First-principles data

## Ca2Eu2As2O [Cmm2], 2 + 2 superlattice
hybrid DFT (HSE06) results
net spin moment: 2.00 μB per atom